{"formula": "amorphous SiO2 with 4.1 OH per nm²", "case": "reaction O-H* + Ru(tmm)(CO)3 → O-Ru(CO)3(tmm·H)* (Ru(tmm)(CO)3 = tricarbonyl(trimethylenemethane)ruthenium) at a full inhibitor layer of pivalic acid (bound by tBuCOOH + OH* → C5H9O2* + H2O; 2.8 per nm²), 1.45 nm² cell", "xc": "r2SCAN+rVV10", "remark": "one patch of a glass that a learned potential made; the slab has a lower form", "r‡(H–C) for the reacting atoms [Å]": 1.19, "r‡(Ru–O) for the reacting atoms [Å]": 3.20, "r‡(O–H) for the reacting atoms [Å]": 1.62, "r‡(Ru–C) for the reacting atoms [Å]": 2.63}